Calculated properties

[rev-vdW-DF2//r2SCAN+rVV10] (000-1) surface of InN, hydrogen-terminated away from the reaction site, reaction C2H5* + H* → C2H6(g) (recombinative desorption) at two neighbouring top atoms (N-C2H5 and N-H), H on three top atoms in four, 1.30 nm² cell (remark: r2SCAN+rVV10 missed its lab check on barriers; a spin crossing wasn't calculated; its electronic state is in doubt): activation barrier = 3.81 eV, reverse barrier (from the adsorbed products) = 0.17 eV
[harmonic transition-state theory on r2SCAN+rVV10//rev-vdW-DF2] the reaction (CH3)3CNH2* → CH3C(CH2)(CH3)NH2* + H* on Mo(110) precovered with 2.7 CH2CHCH2 per nm², 1.12 nm² cell (remark: the same calculation in rev-vdW-DF2 missed its lab check on clean surfaces' barriers; may be too fast, as any rise to the separated fragments isn't counted): log10 of the forward rate constant in s⁻¹ (200 °C) = 7.0, log10 of the forward rate constant in s⁻¹ (300 °C) = 7.9, log10 of the forward rate constant in s⁻¹ (400 °C) = 8.6
[r2SCAN ΔSCF on r2SCAN+rVV10 geometries] F-terminated monoclinic HfO2(001) (7.6 bridging F/nm²), C atom (bonded to H and 2 C) of intact adsorbed acetylacetone (enol), coverage 0.95 per nm² (remark: its lab check passed, but had no case like this; one of several forms of this termination; the surface is metastable, as it has a lower form): core-level C 1s binding energy (from the vacuum level of the adsorbate-free surface, calibrated to one measured line) = 290.77 eV
[DD-PBE0 on HSE06 geometries] wurtzite GaN (P63mc), P on N's site next to interstitial Be, charge +1, spin 1/2, about Cs symmetry, nucleus: P with 1 Be at 2.09 Å and 4 Ga at 2.24 to 2.26 Å, part of the defect, 2.09 Å from the atom with the most spin (remark: this charge is never the stable one): net spin on the atom (in its Voronoi cell) = 0.038 electrons
[r2SCAN+rVV10] metal-ferroelectric-metal stack of (001)-oriented P4mm BaTiO3 and V(001) electrodes at zero bias, 17 cation planes thick, ending in BaO, bcc V strained to fit the film, started as one domain, polarity named as it started, at the interface that the polarization points toward (remark: not checked against measurements; the electrode is strained by up to 5.9%; the film split into two opposed domains, so its polarization and field are only means): distance from the film's outermost cations to the electrode's first plane = 2.61 Å, buckling of the electrode's first plane = 0.55 Å, Bader charge of the nearer half of the electrode = 2.21 e/nm², mean Bader charge of the film's outermost O = -1.30 e, greatest height of the film's O beyond its outermost cations = 0.52 Å
[r2SCAN+rVV10 on rev-vdW-DF2 geometries] unpassivated (110) face of rutile-structured GeO2, ordered monolayer of the alcohol C10H5F17O (R-OH → RO* + H*, R = 1H,1H,2H,2H-perfluorodecyl, H* on a surface anion), 3.74 molecules per nm², 2 per cell (remark: this kind of calculation missed its lab check; sensitive to the slab's thickness; such changes were mostly too negative; protons moved, so the layer isn't quite the equation's product): change in work function on coating (the step in the vacuum level, with no band bending) = -0.81 eV
[transition-state theory on rev-vdW-DF2//r2SCAN+rVV10] α-cristobalite SiO2(101) with 2.4 OSiMe3 and 2.4 OH per nm², reaction O-H* + InMe3 → O-InMe2* + CH4 (first ligand exchange), 1.63 nm² cell (remark: r2SCAN+rVV10 missed its lab check on barriers): log10 of the rate constant of crossing the barrier in s⁻¹ (from the adsorbed state, 300 °C) = 7.7, log10 of the rate constant of crossing the barrier in s⁻¹ (from the adsorbed state, 400 °C) = 8.4
[ωB97X-D3(BJ)] Hf(CH3O)Cl3 + CH3OH → Hf(CH3O)2Cl2 + HCl (gas-phase protonolysis): activation entropy at 298 K and 1 bar (from separated reactants, singlet path) = -155.4 J/(mol K), zero-point contribution to the activation enthalpy (from separated reactants, singlet path) = -7.9 kJ/mol